First-principles data

Q: What does r2SCAN+rVV10 give for the reaction O-H* + Ta(NMe2)5 → O-Ta(NMe2)4* + HNMe2 (first ligand exchange) on hydroxylated bixbyite In2O3(111), with 3.4 bridging OH per nm² (1.78 nm² cell)?
A: The bond distance of the new Ta-O bond in the product state is 1.88 Å.